Computed values

Formula & Space group & Method & Calculated density [g cm⁻³] & ⟨d$_{NN}$⟩ [Å] & Unit cell dimension a [Å] & Length of lattice vector c [Å] & Hg-site bond length averaged over the 6 nearest neighbours [Å] \\
\hline
BeHg2SiC2 & P-6m2 & rev-vdW-DF2 & 8.003 & 2.170 & 3.097 & 11.55 & 2.935 \\